Computed values

Crystal  Space group  System  Method  Spin population summed over all Cd atoms [electrons]  Spin population summed over all Ga atoms [electrons]  Spin population summed over all Mn atoms [electrons]  Spin population summed over all N atoms [electrons]
wurtzite GaN  P63mc  Cd on Ga's site next to Mn on Ga's site, charge +1, spin 1, about Cs symmetry  PBEsol on HSE06 geometries  0.01  0.12  1.76  0.11